Simulation summary

Compound, Symmetry, Method, Layer thickness between outermost nuclei [Å], Layer spacing in the crystal [Å], Shortest contact between layers [Å]
C16H8Cl2N6NiO4, P-1, r2SCAN+rVV10, 5.83, 6.15, 2.25